Simulation summary

PBEsol+DMFT predicts that VBa2O3H (space group Immm, no. 71) has a largest lasting moment of a d shell in the paramagnet of 1.971 μB and a largest instantaneous moment of a d shell of 2.215 μB.
PBEsol+DMFT predicts that MnCu5P (space group P4/mmm) has a largest lasting moment of a d shell in the paramagnet of 3.637 μB and a largest instantaneous moment of a d shell of 3.736 μB.